Simulation summary

## triclinic Cs2Hg3Zr2S8 [P-1]
r2SCAN+rVV10 results
remark: doubtful: it includes the strain energy of another functional's geometry
formation energy: -1.14 eV per atom

## tetragonal CaPtGaAl2 [I4mm]
GGA-PBEsol results
phonon-limited resistivity at 300 K: 12.4 μΩ cm

## monoclinic magnesium metastannate (MgSnO3) [P21/m], -1.5% biaxial strain in the (001) plane
r2SCAN+D3(BJ) results
lattice constant a: 5.607 Å
lattice constant b: 3.184 Å
lattice constant c: 7.784 Å
density: 4.770 g/cm³
mean distance to the nearest neighbour: 1.960 Å
shortest distance from O to its first shell of neighbours: 1.931 Å

## Mg4In3Ga [P4/mmm]
r2SCAN+rVV10 results
density of states within about 0.2 eV of the Fermi level: 0.340 states/eV per atom

## rhombohedral MgCdSeTe [R3m], on the lattice of MgZnSeTe
HSE results
calculated smallest direct gap: 2.016 eV

## cubic strontium dichloride, -1.5% biaxial strain in the (001) plane
HSE06@PBE results
calculated smallest direct gap: 6.769 eV
expt.: unstrained SrCl2 (Fm-3m): band gap 7.5 eV

## In2O3 [P63/mmc], at 4 GPa
SevenNet-l3i5 (machine-learned potential) results
lowest optical phonon at the zone centre (negative if imaginary): 65.39 cm⁻¹

## tetragonal Mg5S4Te [I-4m2]
GGA-PBEsol results
electron effective mass: 0.26 electron masses

## NaCaSb [F-43m]
MN15 results
calculated smallest direct gap: 3.158 eV

## orthorhombic TiPt5 [Cmmm]
MACE-MPA-0 (machine-learned potential) results
bulk modulus: 241 GPa

## orthorhombic Ca6Pd2SbAu3 [Immm]
AM05 results
remark: doubtful: it includes the strain energy of another functional's geometry
formation energy: -0.70 eV per atom

## tetragonal InGaP2 [P-4m2], 3 + 3 superlattice
r²SCAN results
mean lattice thermal conductivity at 300 K: 30.89 W/(m K)
lattice thermal conductivity across the c axis at 300 K: 34.49 W/(m K)
lattice thermal conductivity along the c axis at 300 K: 23.67 W/(m K)
mean lattice thermal conductivity at 300 K with a single isotope of each element: 31.66 W/(m K)

## Ti3N2 [R-3c]
r²SCAN results
density: 5.123 g/cm³
mean distance to the nearest neighbour: 2.066 Å
lattice constant a: 5.171 Å
lattice constant c: 14.41 Å
mean distance from the Ti site to its 4 nearest neighbours: 2.093 Å

## tetragonal CuPd2 [I4/mmm]
PET-OMAD-S (machine-learned potential) results
volume: 13.5 Å³ per atom

## tetragonal rubidium aluminate (RbAlO2) [I-42d]
r²SCAN results
calculated band gap: 4.74 eV

## TlAg2InCl6 [R-3]
r²SCAN results
formation energy: -1.06 eV per atom